First-principles data

Crystal; Method; Remark; Result; measured
P63/mmc Tb(10-10) on I41/a SrWO4(001); r2SCAN+rVV10 with HSE06 band edges; "this method failed a lab check: a barrier's change between two metals on one substrate; 4f levels left out"; "φBn 0.68 eV; φBp 5.27 eV"; -
amorphous Si0.6Nb0.4O2.2 on 4H-SiC; r2SCAN with hybrid band edges; "a learned potential made the glass; this method failed a lab check: barrier for electrons"; conduction band discontinuity (Si0.6Nb0.4O2.2 relative to 4H-SiC) 0.593 eV; -
CoSi2 deposited on 4H-SiC (000-1); r2SCAN with HSE06 band edges; this method failed its lab check; "φBn 1.45 eV; φBp 1.68 eV"; CoSi2 on SiC: Schottky barrier for electrons = 1.05 eV (n-type, lightly doped), Schottky barrier for holes = 1.9 eV (p-type, lightly doped)
Ta deposited on 4H-SiC (0001); r2SCAN with HSE06 band edges; this method failed its lab check; "φBn 0.82 eV; φBp 2.32 eV"; Ta on SiC (4H): Schottky barrier for electrons = 1.1 eV (film, (0001) face, n-type, I-V)
WB deposited on diamond (001); r2SCAN with HSE06 band edges; this method failed its lab check; "φBn 4.36 eV; φBp 0.94 eV"; -
P63/mmc V2AlC(0001) on Ima2 Ca2Al2O5(010); r2SCAN+rVV10 with HSE06 band edges; this method failed a lab check: a barrier's change between two metals on one substrate; "φBn 1.48 eV; φBp 3.80 eV"; -
Ni2Si deposited on Ge (111); r2SCAN with HSE06 band edges; -; "φBn 0.54 eV; φBp 0.11 eV"; -
ZrRu deposited on BAs (001); r2SCAN with HSE06 band edges; this method failed its lab check; "φBn 0.81 eV; φBp 0.95 eV"; -